{"compound": "MnNi2Al3", "space_group": "P4/mmm", "method": "r²SCAN+SOC", "net magnetic moment [μB per atom]": 0.4}